Computed values

At the r2SCAN+rVV10 level, Rb2CdU2Te6 (C2/m) shows an electron density of states mass of 4.2 m_e, an effective density of conduction states at 300 K of 2.1e+20 per cm³, a distance to the next conduction band of its spin of 0.00 eV, a hole mass of 7.1 m_e, a hole density of states mass of 8.2 m_e and an effective density of valence states at 300 K of 5.9e+20 per cm³. According to r2SCAN+U, CeHf<sub>2</sub>MoO<sub>8</sub> (Cmmm) has an electron density of states mass of 27 m_e, an effective density of conduction states at 300 K of 3.6e+21 per cm³, a distance to the next conduction band of its spin of 0.10 eV, a hole mass of 8.6 m_e, a hole density of states mass of 8.4 m_e and an effective density of valence states at 300 K of 6.1e+20 per cm³. According to r²SCAN, Na<sub>5</sub>PS<sub>4</sub>Cl<sub>2</sub> (Amm2) has an electron density of states mass of 2.1 m_e, an effective density of conduction states at 300 K of 7.4e+19 per cm³, a distance to the next conduction band of 1.23 eV, a hole mass of 1.8 m_e, a hole density of states mass of 2.8 m_e and an effective density of valence states at 300 K of 1.2e+20 per cm³. At the r²SCAN level, Hf<sub>2</sub>ON<sub>2</sub> (P1) shows an electron density of states mass of 0.66 m_e, an effective density of conduction states at 300 K of 1.4e+19 per cm³, a distance to the next conduction band of 0.63 eV, a hole mass of 2.4 m_e, a hole density of states mass of 4.5 m_e and an effective density of valence states at 300 K of 2.4e+20 per cm³.